crystal  symmetry  case  experiment  theory  remark  result
trigonal ordered CuIn0.5Al0.5O2  #164  -  -  HSEsol  -  theoretical band gap 1.92 eV
orthorhombic In3PAs2  #44  -  -  SevenNet-0 (machine-learned potential)  -  formation energy -0.22 eV per atom
2H-gallium(II) sulfide  -  -  smallest direct gap = 3.05 eV (hexagonal)  LDA (VWN)  -  theoretical smallest direct gap 1.325 eV
δ-tungsten mononitride  #187  neutral W-site vacancy, 36-atom cell, W-rich  -  MACE-MPA-0 (machine-learned potential)  -  formation energy -0.42 eV
RuCoNi  P3m1  -  -  PBE  -  lattice constant a 2.590 Å; lattice constant c 6.230 Å; density 10.03 g/cm³; mean distance to the nearest neighbour 2.525 Å; shortest distance between two atoms 2.506 Å
InGaPAs  Cm  Si substituting for P (next to 3 Ga and 1 In), 1 in 8  -  SevenNet-l3i5 (machine-learned potential)  -  substitution energy 1.11 eV
NiCu3  R-3m  (11-20) surface, 6.2 Å film  -  LDA  -  surface energy 2.37 J/m²
InGa2AsSb2  Cm  -  -  mBJ  -  theoretical widest gap near the Fermi level 0.267 eV; theoretical gap between filled and empty levels 0.267 eV
orthorhombic OsRuB4(110)  #25  9.7 Å film  -  PBE  doubtful: it includes the strain energy of another functional's geometry  surface energy 2.02 J/m²
CuPt-ordered In0.5Ga0.5Sb(11-20)  -  6.7 Å film  -  PBE  -  electron affinity 4.53 eV
rhombohedral magnesium metasilicate  #161  neutral Si-site vacancy, 40-atom cell  -  PBEsol  -  net spin moment of the cell 4 μB; largest spin moment on one atom 0.372 μB
monoclinic ordered InSe0.5S0.5  #12  -  -  LAK  -  hole mass (harmonic mean over directions) 0.359 m_e